Calculated properties

compound & space group & system & method & remark & result \\
\hline
rhombohedral AlGa$_{5}$N$_{6}$ & #146 & (0001) in-plane biaxial strain of -2.4%, no out-of-plane cell relaxation & r²SCAN+rVV10 & - & average electron effective mass 0.23 m₀ \\
Ga3Al2PAs4 & R3m & - & PBE & - & formation energy per atom -0.41 eV atom⁻¹ \\
InGaAl2Sb4 & Cm & - & SCAN & - & average electron effective mass 0.05 m₀ \\
orthorhombic Ni$_{3}$Pd$_{3}$FeMn & #47 & +2.4% [010] uniaxial strain & r²SCAN & - & calculated VBM–CBM gap 0.00 eV \\
NaTl3 & Pm-3m & - & MACE-MPA-0 (machine-learned potential) & without LO-TO splitting & top zone-centre optical mode 125 cm⁻¹ \\
hexagonal NbNiS$_{4}$ & #187 & -1.2% isotropic strain within the (0001) plane & r²SCAN+rVV10 & - & V/N 17.9 Å³/atom \\
Au4InBi & P-6m2 & at 8 GPa & AM05 & - & V/N 18.9 Å³/atom \\
tetragonal Ni$_{3}$Co$_{3}$Fe$_{2}$ & #99 & - & PET-OMat-S (machine-learned potential) & - & softest optical mode frequency at q = 0 (negative if unstable) 148.6 cm⁻¹ \\
orthorhombic W$_{2}$Ti & #69 & - & PBEsol & - & density of states within about 0.2 eV of the Fermi energy 0.981 states/eV per atom; average band velocity magnitude at E$_{F}$ 4.613 10⁵ m/s \\
tetragonal Mo$_{2}$SrBaO$_{6}$ & #123 & -1% isotropic strain within the (110) plane & PET-OMat-S (machine-learned potential) & - & V/N 13.7 Å³/atom \\
trigonal PbHgSe$_{2}$ & #156 & - & GW (G₀W₀@PBE) & - & calculated min. direct gap 0.932 eV \\
monoclinic SnZnO$_{2}$ & #11 & - & RPBE+D3 & - & calculated min. direct gap 1.488 eV \\
monoclinic AgAuSb$_{3}$ & #5 & - & MACE-MPA-0 (machine-learned potential) & - & Voigt–Reuss–Hill shear modulus 12.06 GPa; Young's modulus (Voigt–Reuss–Hill average) 33.90 GPa \\
tetragonal In$_{2}$SbAs & #115 & +3% uniaxial deformation along [001], cell otherwise fixed & PBE & without LO-TO splitting & top zone-centre optical mode 187 cm⁻¹ \\
trigonal zirconium tantalum tungsten carbide (ZrTaWC₃) & P3̄m1, no. 164 & -1.6% [11̄00] uniaxial strain & PBEsol & - & density of states within about 0.4 eV of the Fermi energy 0.323 states/eV per atom; energy relative to the unstrained structure 4.226 meV atom⁻¹; stress along the uniaxial loading direction (positive for tension) -7.400 GPa \\
GaS & - & atomically thin sheet, ε$_{biax}$ = +3.6% in plane & r²SCAN+SOC & - & E$_{vac}$ − E$_{VBM}$ 6.22 eV \\